Simulation summary

| compound | space group | system | method | density of states within about 0.2 eV of the Fermi level [states/eV per atom] | energy relative to the unstrained cell [meV/atom] | mean in-plane stress, positive in tension [GPa] |
|---|---|---|---|---|---|---|
| BaSi | Cmcm, #63 | +3% biaxial strain in the (001) plane | DFT (PBE) | 0.377 | 13.15 | 2.103 |